HSE06 gives VNbO4 [C2/c] a shortest interatomic distance of 1.921 Å.

HSE06 gives Cr2TeO6 (001) [P42/mnm] (9.1 Å thick film) (remark: doubtful: the cell's symmetry or starting geometry may have kept it from a lower structure) a shortest interatomic distance of 1.577 Å.

HSE06 gives Tl3In2I5 [C2/m] a shortest interatomic distance of 3.524 Å.

PBEsol gives VHf2NbC4 [C2/m] a shortest interatomic distance of 2.160 Å.

r2SCAN gives Pd2AuAg2In2 [C2/m] a shortest interatomic distance of 2.736 Å.

r2SCAN gives Zr2Ta3Si4 [P21/c] a shortest interatomic distance of 2.415 Å.

r2SCAN gives ordered PbS0.25Te0.75 [C2/m] a shortest interatomic distance of 3.054 Å.

HSE06 gives ordered ZnS0.4Se0.2Te0.4 [Cm] a shortest interatomic distance of 2.341 Å.

PBEsol gives MnAu8Cu2 [C2/m] a shortest interatomic distance of 2.674 Å.

HSE06 gives Ag2HgSiSe3Te [Cm] a shortest interatomic distance of 2.288 Å.

r2SCAN predicts that Li8Pb3 [C2/m] has a shortest interatomic distance of 2.827 Å.

HSE06 predicts that InAlPAs [Cm] has a shortest interatomic distance of 2.377 Å.

HSE06 predicts that Sr4SbBr5 [C2/m] has a shortest interatomic distance of 3.061 Å.

PBEsol gives Ba2CaMoO6 [C2/m] a shortest interatomic distance of 1.919 Å.

r2SCAN predicts that Y2Nb2C3 [C2/m] has a shortest interatomic distance of 2.143 Å.

PBEsol predicts that In2Sn [C2/m] has a shortest interatomic distance of 3.253 Å.

HSE06 predicts that LaTaN2O [P21/m] has a shortest interatomic distance of 1.865 Å.

r2SCAN gives ordered Ta0.6Nb0.4W [P2/m] a shortest interatomic distance of 2.779 Å.

PBEsol predicts that La3Al4Ge2 [C2/m] has a shortest interatomic distance of 2.495 Å.

r2SCAN gives Ti3Cu2Al4 [C2/m] a shortest interatomic distance of 2.388 Å.

HSE06 predicts that a (110)-oriented surface of magnesium cyanamide (MgCN2) [I-42d] (9.5 Å thick film) has a shortest interatomic distance of 1.187 Å.

r2SCAN predicts that Y2Ni2Cu3 [C2/m] has a shortest interatomic distance of 2.464 Å.

r2SCAN gives Sr2Ga2Ge [C2/m] a shortest interatomic distance of 2.404 Å.

r2SCAN predicts that PbSn5Se6 [C2/m] has a shortest interatomic distance of 2.978 Å.

PBEsol predicts that Ti2HgBr4 [C2/m] has a shortest interatomic distance of 2.544 Å.

r2SCAN predicts that CaIrB [C2/m] has a shortest interatomic distance of 2.008 Å.

r2SCAN predicts that Sr2MgPt2Sn3 [Cm] has a shortest interatomic distance of 2.711 Å.

HSE06 gives Mg6SSe5 [C2/m] a shortest interatomic distance of 2.649 Å.

HSE06 gives Tl2ZrSe3 [P21/m] a shortest interatomic distance of 2.590 Å.

HSE06 predicts that Cs5F4Cl [C2/m] has a shortest interatomic distance of 2.952 Å.

r2SCAN gives La3Ni4Ga2 [C2/m] a shortest interatomic distance of 2.429 Å.

r2SCAN gives TiCu3O4 [Cm] a shortest interatomic distance of 1.805 Å.